First-principles data

At the hybrid DFT (HSE06) level, the (111) surface of Rh3Sn (space group Pm-3m) (4.5 Å film) (remark: doubtful: it includes the strain energy of another functional's geometry) shows a γ_surf of 1.55 J m-2.
According to hybrid DFT (HSE06), the cubic AuSnBi (1 1 0) surface (space group F-43m, no. 216) (7.2 Å thin film) (remark: doubtful: it includes the strain energy of another functional's geometry) has a γ_surf of 0.38 J m-2.
At the PET-OMat-S (machine-learned potential) level, the monoclinic Fe2PtNi4 (0 1 0) surface (space group Cm, no. 8) (3.9 Å thin film) shows a γ_surf of 2.24 J m-2.
At the DFT (r2SCAN) level, the trigonal MgScIr2Ga2 (11-20) surface (space group P-3m1, no. 164) (6.5 Å thin film) shows a γ_surf of 1.67 J m-2.
According to r2SCAN+SOC, the (100) surface of In2Ga3P5 (space group I-4m2) (4.0 Å film) (remark: doubtful: it includes the strain energy of another functional's geometry) has a γ_surf of 0.64 J m-2.
According to DFT (r2SCAN), the hexagonal Co4PdNi (11-20) surface (space group P-6m2, no. 187) (5.1 Å thin film) has a γ_surf of 2.21 J m-2.
At the HISS level, the orthorhombic CuZn3Ga (0 1 0) surface (space group Cmcm, no. 63) (5.7 Å thin film) (remark: doubtful: it includes the strain energy of another functional's geometry) shows a γ_surf of 0.97 J m-2.
At the WC level, the tetragonal Ir2AuZn3 (1 1 0) surface (space group P4/mmm, no. 123) (4.4 Å thin film) (remark: doubtful: it includes the strain energy of another functional's geometry) shows a γ_surf of 1.76 J m-2.
According to DFT (LDA), the orthorhombic IrPTe (0 0 1) surface (space group Pbca, no. 61) (18.3 Å thin film) (remark: doubtful: it includes the strain energy of another functional's geometry) has a γ_surf of 1.03 J m-2.
According to MS-PBEl, the rhombohedral LiLuTe2 (11-20) surface (space group R-3m, no. 166) (10.5 Å thin film) (remark: doubtful: it includes the strain energy of another functional's geometry) has a γ_surf of 0.56 J m-2.
At the hybrid DFT (HSE06) level, the monoclinic Ta2SnO6 (1 1 0) surface (space group C2/m, no. 12) (10.6 Å thin film) (remark: doubtful: the cells may differ in a second way, such as a distortion that only some of them made, so their differences needn't come from the stated change) shows a γ_surf of 0.51 J m-2.
According to hybrid DFT (HSE06), the monoclinic PtAg3 (0 1 0) surface (space group C2/m, no. 12) (5.7 Å thin film) (remark: doubtful: it includes the strain energy of another functional's geometry) has a γ_surf of 1.12 J m-2.
According to DFT (r2SCAN), the orthorhombic HfPd8Al2 (0 0 1) surface (space group Immm, no. 71) (12.2 Å thin film) has a γ_surf of 1.60 J m-2.
At the SevenNet-0 (machine-learned potential) level, the orthorhombic Ti3C2N (0 1 0) surface (space group Immm, no. 71) (8.5 Å thin film) shows a γ_surf of 1.75 J m-2.
According to hybrid DFT (HSE06), the (100) surface of BaVNiP2 (space group I-4m2) (7.7 Å film) (remark: doubtful: it includes the strain energy of another functional's geometry) has a γ_surf of 1.17 J m-2.
At the r2SCAN+SOC level, the (11-20) surface of PdAuIn (space group R-3m) (8.8 Å film) (remark: doubtful: it includes the strain energy of another functional's geometry) shows a γ_surf of 0.83 J m-2.